Computed values

[HSE06 on r2SCAN geometries] amorphous InGaZnO4 with a low mass density of 5.53 g cm⁻³, O atom (bonded to 3 In and 1 Zn at 2.05 to 2.15 Å), quenched structure 6, no defects (remark: such values missed their lab check; a learned potential made the glass): quadrupole coupling C_Q of ¹⁷O = -3.09 MHz
[r2SCAN with semicore states] non-crystalline In–Ga–Zn oxide with [In]:[Ga]:[Zn] = 2:1:2, O atom (bonded to 1 In, 1 Ga and 2 Zn at 1.89 to 2.21 Å), quenched structure 2, no defects (remark: such values missed their lab check; a learned potential made the glass): quadrupole coupling C_Q of ¹⁷O = 2.15 MHz
[HSE06 on r2SCAN geometries] amorphous In-Ga-Zn oxide (In:Ga:Zn = 1:2:1), O atom (bonded to 1 In, 1 Ga and 1 Zn; 2.75 Å from the defect) at interstitial H (charge -1; as H on metal; nearest metals Zn at 1.6 Å, Ga at 1.8 Å, In at 3.1 Å, Ga at 3.2 Å and Ga at 3.2 Å) (remark: such values missed their lab check; a learned potential made the glass; usually not the lowest form at this charge): quadrupole coupling C_Q of ¹⁷O = -4.37 MHz
[r²SCAN] Ga2O3 (amorphous), O atom (bonded to 3 Ga at 1.85 to 2.00 Å) (the lower in coupling of 2 such), quenched structure 3, no defects (remark: such values missed their lab check; a learned potential made the glass): quadrupole coupling C_Q of ¹⁷O = 5.63 MHz, field-gradient asymmetry η = 0.17
[r²SCAN] amorphous In-Ga-Zn oxide (In:Ga:Zn = 10:1:1), O atom (of a hydroxyl; neighbours In at 2.12 Å (which has 6 O), In at 2.27 Å (5 O), In at 2.31 Å (6 O); H at 1.002 Å; 1.0 Å from the defect) at interstitial H (charge +1; as a hydroxyl; nearest metals In at 2.7 Å, In at 2.7 Å, In at 2.8 Å, In at 2.8 Å and In at 2.9 Å) (remark: such values missed their lab check; a learned potential made the glass): quadrupole coupling C_Q of ¹⁷O = -3.96 MHz, field-gradient asymmetry η = 0.30
[r²SCAN] non-crystalline In–Ga–Zn oxide with [In]:[Ga]:[Zn] = 1:3:6, O atom (bonded to 1 Ga and 3 Zn; 3.90 Å from the defect) at interstitial H (charge +1; as a hydroxyl; nearest metals Zn at 2.5 Å, Zn at 2.5 Å, Zn at 2.5 Å, In at 2.6 Å and Zn at 3.1 Å) (remark: such values missed their lab check; a learned potential made the glass): quadrupole coupling C_Q of ¹⁷O = 3.94 MHz, field-gradient asymmetry η = 0.14
[LAK on r2SCAN geometries] amorphous ternary oxide containing indium and zinc in a mole ratio of 1 to 3, O atom (bonded to 1 In and 3 Zn; 3.78 Å from the defect) at interstitial H (charge -1; as a hydroxyl; nearest metals Zn at 2.0 Å, Zn at 2.2 Å, Zn at 2.6 Å, In at 2.6 Å and Zn at 2.7 Å) (remark: such values missed their lab check; a learned potential made the glass; it may ionize in a larger cell; metals trap two of the electrons, and in HSE06 such forms are almost never as stable as charge +1): quadrupole coupling C_Q of ¹⁷O = 2.40 MHz
[r²SCAN] non-crystalline In–Ga–Zn oxide with [In]:[Ga]:[Zn] = 2:2:1, O atom (bonded to 3 In and 1 Zn; 3.65 Å from the defect) at interstitial H (charge -1; as a hydroxyl; nearest metals Ga at 2.7 Å, Zn at 2.7 Å, In at 2.9 Å, In at 2.9 Å and In at 3.1 Å) (remark: such values missed their lab check; a learned potential made the glass; metals trap two of the electrons, and in HSE06 such forms are almost never as stable as charge +1): quadrupole coupling C_Q of ¹⁷O = 1.34 MHz, field-gradient asymmetry η = 0.80
[HSE06 on r2SCAN geometries] non-crystalline In–Ga–Zn oxide with [In]:[Ga]:[Zn] = 1:1:2, O atom (of a hydroxyl; neighbours Zn at 1.92 Å (which has 4 O), Zn at 2.01 Å (4 O), In at 2.45 Å (6 O); H at 0.988 Å; 0.99 Å from the defect) at interstitial H (charge +1; as a hydroxyl; nearest metals Zn at 2.3 Å, Zn at 2.5 Å, Ga at 2.5 Å, In at 2.9 Å and Ga at 3.0 Å) (remark: such values missed their lab check; a learned potential made the glass): quadrupole coupling C_Q of ¹⁷O = -4.65 MHz, field-gradient asymmetry η = 0.60
[LAK on r2SCAN geometries] non-crystalline In–Ga–Zn oxide with [In]:[Ga]:[Zn] = 2:3:1, O atom (bonded to 3 In and 1 Ga; 3.17 Å from the defect) at an O vacancy holding two H (charge +2; as one H on metal and a hydroxyl; the missing O was bonded to 2 In, 1 Ga and 1 Zn; nearest metals Ga at 1.8 Å, In at 2.2 Å, Zn at 2.5 Å, In at 2.5 Å and In at 3.6 Å) (remark: such values missed their lab check; a learned potential made the glass; the sign means little, as η is near 1): quadrupole coupling C_Q of ¹⁷O = 2.17 MHz
[r²SCAN] non-crystalline In–Ga–Zn oxide with [In]:[Ga]:[Zn] = 1:3:2, O atom (bonded to 2 Ga and 1 Zn; 3.10 Å from the defect) at an O vacancy holding one H (charge +1; as H on metal; the missing O was bonded to 3 Ga; nearest metals Ga at 1.7 Å, Ga at 2.0 Å, Ga at 2.2 Å, Ga at 3.5 Å and Ga at 3.5 Å) (remark: such values missed their lab check; a learned potential made the glass): quadrupole coupling C_Q of ¹⁷O = 5.94 MHz, field-gradient asymmetry η = 0.70
[LAK on r2SCAN geometries] non-crystalline In–Ga–Zn oxide with [In]:[Ga]:[Zn] = 3:1:2, O atom (bonded to 4 In; 3.64 Å from the defect) at interstitial H (charge +1; as a hydroxyl; nearest metals In at 2.4 Å, In at 2.6 Å, In at 2.8 Å, In at 2.9 Å and In at 3.4 Å) (remark: such values missed their lab check; a learned potential made the glass): quadrupole coupling C_Q of ¹⁷O = -2.32 MHz
[HSE06 on r2SCAN geometries] non-crystalline In–Ga–Zn oxide with [In]:[Ga]:[Zn] = 5:1:3, O atom (bonded to 4 In; 3.95 Å from the defect) at interstitial H (charge -1; as a hydroxyl; nearest metals Zn at 2.6 Å, In at 2.6 Å, Zn at 3.0 Å, In at 3.0 Å and In at 3.2 Å) (remark: such values missed their lab check; a learned potential made the glass; it may ionize in a larger cell; metals trap two of the electrons, and in HSE06 such forms are almost never as stable as charge +1; includes a lasting rearrangement of the glass): quadrupole coupling C_Q of ¹⁷O = 3.24 MHz
[LAK on r2SCAN geometries] amorphous In-Ga oxide (In:Ga = 1:1), O atom (bonded to 2 In and 2 Ga at 1.94 to 2.28 Å), defect-free, quenched sample 3 (remark: such values missed their lab check; a learned potential made the glass; the sign means little, as η is near 1): quadrupole coupling C_Q of ¹⁷O = -1.05 MHz
[LAK on r2SCAN geometries] amorphous ternary oxide containing indium and zinc in a mole ratio of 2 to 1, O atom (bonded to 2 In and 2 Zn; 3.95 Å from the defect) at an O vacancy holding one H (charge +1; as H on metal; the missing O was bonded to 2 In and 2 Zn; nearest metals In at 2.1 Å, Zn at 2.2 Å, Zn at 2.6 Å, In at 2.6 Å and Zn at 3.3 Å) (remark: such values missed their lab check; a learned potential made the glass): quadrupole coupling C_Q of ¹⁷O = 1.90 MHz
[HSE06 on r2SCAN geometries] amorphous In-Ga-Zn oxide (In:Ga:Zn = 2:1:1), O atom (bonded to 3 In and 1 Zn; 3.42 Å from the defect) at an O vacancy holding one H (charge +1; as H on metal; the missing O was bonded to 4 In; nearest metals In at 2.0 Å, In at 2.3 Å, In at 2.5 Å, In at 2.7 Å and In at 3.6 Å) (remark: such values missed their lab check; a learned potential made the glass): quadrupole coupling C_Q of ¹⁷O = -4.12 MHz